Cu4ZnGe2 in P4/mmm / r2SCAN+SOC (remark: doubtful: it includes the strain energy of another functional's geometry) / formation energy per atom: 0.09 eV atom⁻¹
Y2RuPtZn in Imm2 / HSE06 / formation energy per atom: -0.83 eV atom⁻¹